DFT results

DD-r²SCAN gives a C_i center in β-Si3N4 (M_tot = 1 μ_B at q = -1, M_tot = 0 μ_B at q = -2, metastable state at q = -2) (remark: such values missed their lab check) a Franck–Condon relaxation energy in charge state -1 after a vertical transition from charge state -2 of 1.83 eV and a Franck–Condon relaxation energy in charge state -2 after a vertical transition from charge state -1 of 1.07 eV.
HSE06 hybrid DFT predicts that a Ge_N center in wurtzite GaN (space group P6_3mc) (M_tot = 0 μ_B at q = +5, M_tot = 1 μ_B at q = +4, metastable state at q = +5) (remark: it has rearranged away from the named sites; the same atoms are lower as another defect; one charge is never the lowest (negative U); an unsure charge correction; one charge would lose its carrier to a band; such values missed their lab check) has a Franck–Condon relaxation energy in charge state +5 after a vertical transition from charge state +4 of 0.63 eV, a Huang-Rhys parameter for charge state +5, from the relaxed geometry of charge state +4 of 21, a ħΩ (charge +5, +5/+4 configuration coordinate) of 25 meV, a Franck–Condon relaxation energy in charge state +4 after a vertical transition from charge state +5 of 0.68 eV, a Huang-Rhys parameter for charge state +4, from the relaxed geometry of charge state +5 of 21 and a ħΩ (charge +4, +5/+4 configuration coordinate) of 28 meV.
HSE06 hybrid DFT gives an Ir_i center in monoclinic HfO2 (net spin moment: 0 μB for charge +1, 1 μB for charge 0) (remark: one charge is never the lowest (negative U); such values missed their lab check) a Franck–Condon relaxation energy in charge state +1 after a vertical transition from charge state 0 of 2.02 eV, a Huang-Rhys parameter for charge state +1, from the relaxed geometry of charge state 0 of 83, a ħΩ (charge +1, +1/0 configuration coordinate) of 22 meV and a ħΩ (charge 0, +1/0 configuration coordinate) of 18 meV.
HISS predicts that Ni on Si's site in 4H-SiC (space group P63mc) (on the hexagonal site of Si, net spin 2 μB at charge 0 and 3 μB at charge -1) (remark: such values missed their lab check) has a Franck–Condon relaxation energy in charge state 0 after a vertical transition from charge state -1 of 0.29 eV, a Huang-Rhys parameter for charge state 0, from the relaxed geometry of charge state -1 of 4.0, a ħΩ (charge 0, 0/-1 configuration coordinate) of 60 meV, a Franck–Condon relaxation energy in charge state -1 after a vertical transition from charge state 0 of 0.30 eV, a Huang-Rhys parameter for charge state -1, from the relaxed geometry of charge state 0 of 4.0 and a ħΩ (charge -1, 0/-1 configuration coordinate) of 62 meV.